Computed values

crystal  symmetry  system  method  remark  result
Br4Tl2Zn  No. 4  -  HSE06@PBE  -  calculated electronic band gap 4.3 eV
COY2  No. 166  -  DFT (PBEsol)  -  ΔH_f -1.8 eV per atom
W4SSe7  P3m1  -2% uniaxial strain along [11-20]  MACE-MPA-0+D3(BJ) (machine-learned potential)  -  energy relative to the unstrained structure 5.133 meV atom⁻¹; σ_uniaxial (tensile > 0) -4.139 GPa
Al3As4Ga2P  No. 119  -  DFT-LDA  doubtful: it includes the strain energy of another functional's geometry  ΔH_f -0.4 eV per atom